Calculated properties

Calculations on Ca2GaSi (space group Amm2, No. 38) with r2SCAN yield a density of 2.96 g/cm³, an energy above competing phases of -17 meV/atom, a cohesive energy of 3.52 eV/atom and a states at Fermi level of 0.28 per eV per atom.
With r2SCAN, we obtain for Ge3Pt5Y2 (space group C2/c, No. 15) (spin-restricted) a density of 12.59 g/cm³, a cohesive energy of 5.78 eV/atom and a states at Fermi level of 0.486 per eV per atom.
With r2SCAN+rVV10, we obtain for Er3NiSn2 (space group Pnma) a density of 9.11 g/cm³, an energy above competing phases of 20 meV/atom and a states at Fermi level of 0.53 per eV per atom.
With r2SCAN, we obtain for C3NbZr2 (space group P-3m1, No. 164) a density of 6.95 g/cm³, an energy above competing phases of 3 meV/atom, a cohesive energy of 7.66 eV/atom and a states at Fermi level of 0.26 per eV per atom.
Calculations on C5Ti4W (space group R-3m, No. 166) with r2SCAN yield a density of 7.11 g/cm³, an energy above competing phases of 48 meV/atom, a cohesive energy of 7.27 eV/atom and a states at Fermi level of 0.20 per eV per atom.
With r2SCAN, we obtain for LiRh4Al3 (space group Im-3m) a density of 8.04 g/cm³, an energy above competing phases of 15 meV/atom, a cohesive energy of 5.24 eV/atom and a states at Fermi level of 0.26 per eV per atom.
Calculations on Co2Te3O8 (space group C2/c) with r2SCAN yield a density of 5.54 g/cm³, an energy above competing phases of 7 meV/atom and a cohesive energy of 4.13 eV/atom.
With r2SCAN+rVV10, we obtain for ScGa2 (space group Imma) a density of 5.84 g/cm³, an energy above competing phases of -16 meV/atom, a cohesive energy of 4.07 eV/atom and a states at Fermi level of 0.50 per eV per atom.